| formula | space group | system | functional | ρ_res [μΩ cm] | residual electrical resistivity normalized by defect concentration [μΩ cm per % of sites] |
|---|---|---|---|---|---|
| TiSi2 | Fddd | randomly placed Zn atoms on Si sites, 2.9 per 100 lattice sites, or 4% of the Si sites, atoms at rest, averaged over directions | r²SCAN + Kubo-Greenwood on PBEsol geometries | 19.9 | 7.0 |